When ScCu3Ga2(10-10) surface (P6_3/mmc, No. 194) (10.7 Å thick) is calculated with r2SCAN, the density of states within about 0.2 eV of the Fermi level is 0.436 states/eV per atom.

When LaYCo2(010) surface (Amm2, No. 38) (10.0 Å thick) is calculated with optB86b-vdW, the density of states within about 0.2 eV of the Fermi level is 1.084 states/eV per atom.

When LuCuAs2(100) surface (P4/nmm, No. 129) (7.6 Å thick) is calculated with PBEsol, the density of states within about 0.2 eV of the Fermi level is 0.380 states/eV per atom.

We ran r2SCAN on Ti3Ru2Pt (P4/mmm) and found that its density of states within about 0.2 eV of the Fermi level is 0.850 states/eV per atom.

When Ag8In3(110) surface (C2/m, No. 12) (11.2 Å thick) is calculated with LDA, the density of states within about 0.2 eV of the Fermi level is 0.309 states/eV per atom.

We ran PBEsol on MoFe4(110) surface (I4/m, No. 87) (13.5 Å thick) and found that its density of states within about 0.2 eV of the Fermi level is 0.855 states/eV per atom, its spin polarisation near the Fermi level is -6.17 % and its largest spin moment on one atom is 2.552 μB.

When Co(0001) surface (P6/mmm, No. 191) (6.4 Å thick) is calculated with r2SCAN, the density of states within about 0.2 eV of the Fermi level is 0.917 states/eV per atom, the spin polarisation near the Fermi level is -77.49 %, the largest spin moment on one atom is 2.043 μB and the orbital moment of the most magnetic element is 0.073 μB.

When a sheet of MgZnBi (C2/m) (3 layers) is calculated with r²SCAN+D3(BJ), the density of states within about 0.2 eV of the Fermi level is 0.185 states/eV per atom.

When CaAuAgIn(110) surface (F-43m, No. 216) (4.9 Å thick) is calculated with LDA, the density of states within about 0.2 eV of the Fermi level is 0.565 states/eV per atom.

When a (100)-oriented film of Fe3Ir (thickness ≈ 8 Å, indexed as {0001} in the underlying hexagonal cell, Mn substituted for the outermost Fe) is calculated with HISS, the density of states within about 0.2 eV of the Fermi level is 0.280 states/eV per atom, the spin polarisation near the Fermi level is -25.80 % and the largest spin moment on one atom is 4.148 μB.

We ran r2SCAN on Ta2MoGa(110) surface (P4/mmm, No. 123) (7.0 Å thick) and found that its density of states within about 0.2 eV of the Fermi level is 0.675 states/eV per atom.

When V4Mo4Cr (I4/mmm, No. 139) is calculated with HSE06, the density of states within about 0.2 eV of the Fermi level is 0.572 states/eV per atom.